Simulation summary

crystal; symmetry; system; method; remark; result
As1 H1 Sr1; No. 11; -0.8% isotropic strain within the (010) plane; DFT (r2SCAN); without LO-TO splitting; top zone-centre optical mode 1995 1/cm
Ga3Al2P2Bi3; R3m; -; MACE-MPA-0 (machine-learned potential); -; min. optical phonon freq. at Γ (imag. as negative) 22.37 1/cm
ordered MnFe2Al0.5In2.5; No. 139; -; DFT (r2SCAN); -; "mean density of states in a window of roughly ±0.4 eV centred on E_F 0.580 states/eV per atom; spin polarization P close to the Fermi level -58.03 %; maximum zone-centre phonon frequency ω_max of the modelled cell 285.3 1/cm; largest single-site spin moment (m_max) 3.868 μ_B"
Ag2 Cd1 Ge1 Te4; No. 121; -; r2SCAN+SOC; doubtful: it includes the strain energy of another functional's geometry; E_form -0.20 eV atom⁻¹
Mg2SnSiN4; I-42m; -4.5% uniaxial strain along [100], other dimensions held; DFT (r2SCAN); without LO-TO splitting; top zone-centre optical mode 834 1/cm
C4 Ge3 Ti1; No. 160; -; DFT (PBEsol); -; "m_h* (harmonic average over directions) 0.531 m_0; polycrystalline shear modulus in the Voigt-Reuss-Hill approximation 97.78 GPa; Hill-averaged Young's modulus 248.0 GPa; C11 361.1 GPa; C12 99.05 GPa"
Ni8 Sn1; No. 139; (001) in-plane biaxial strain of +3%, no out-of-plane cell relaxation; DFT (PBEsol); -; magnetic moment 0.30 Bohr magnetons per atom
Hf2Zr2O; P-3m1; -; HISS; without LO-TO splitting; top zone-centre optical mode 438 1/cm